{"compound": "Ge3Si4C7", "space_group": "#160", "method": "MACE-MPA-0 (machine-learned potential)", "elastic constant C44 [GPa]": 111.2, "Poisson's ratio (Hill average)": 0.215, "Vickers hardness (empirical estimate) [GPa]": 20.26, "longitudinal speed of sound in a polycrystal [km/s]": 9.228, "transverse speed of sound in a polycrystal [km/s]": 5.562, "elastic Debye temperature [K]": 815.3}
{"compound": "calcium iridium oxide (CaIr2O6)", "space_group": "#162", "method": "MACE-MPA-0 (machine-learned potential)", "elastic constant C44 [GPa]": 27.21, "Poisson's ratio (Hill average)": 0.344, "longitudinal speed of sound in a polycrystal [km/s]": 4.306, "transverse speed of sound in a polycrystal [km/s]": 2.101, "elastic Debye temperature [K]": 294.5}
{"compound": "KIrS2", "space_group": "P63/mmc", "method": "PET-OMAD-S (machine-learned potential)", "elastic constant C44 [GPa]": 32.93, "Poisson's ratio (Hill average)": 0.278, "longitudinal speed of sound in a polycrystal [km/s]": 4.379, "transverse speed of sound in a polycrystal [km/s]": 2.428, "elastic Debye temperature [K]": 299.5}
{"compound": "Cd2HgS2Te", "space_group": "P3m1", "method": "DFT-PBEsol", "elastic constant C44 [GPa]": 12.23, "Poisson's ratio (Hill average)": 0.371, "longitudinal speed of sound in a polycrystal [km/s]": 3.415, "transverse speed of sound in a polycrystal [km/s]": 1.547, "elastic Debye temperature [K]": 171.2}
{"compound": "Sc2SSe2", "space_group": "R-3m", "method": "PET-OMAD-S+D3(BJ) (machine-learned potential)", "elastic constant C44 [GPa]": 24.88, "Poisson's ratio (Hill average)": 0.224}
{"compound": "intermetallic RbNaMg2Bi2", "space_group": "#99", "method": "SG4", "elastic constant C44 [GPa]": 5.08, "Poisson's ratio (Hill average)": 0.266, "longitudinal speed of sound in a polycrystal [km/s]": 2.430, "transverse speed of sound in a polycrystal [km/s]": 1.372, "elastic Debye temperature [K]": 141.6}
{"compound": "Pd3Ru3Ge2Si", "space_group": "#174", "method": "PET-OMAD-S (machine-learned potential)", "elastic constant C44 [GPa]": 85.66, "Poisson's ratio (Hill average)": 0.389, "longitudinal speed of sound in a polycrystal [km/s]": 5.063, "transverse speed of sound in a polycrystal [km/s]": 2.157, "elastic Debye temperature [K]": 299.2}
{"compound": "Cd6S3Se2Te", "space_group": "R3m", "method": "Stillinger-Weber (force field)", "elastic constant C44 [GPa]": 30.31, "Poisson's ratio (Hill average)": 0.254, "longitudinal speed of sound in a polycrystal [km/s]": 4.261, "transverse speed of sound in a polycrystal [km/s]": 2.446, "elastic Debye temperature [K]": 269.2}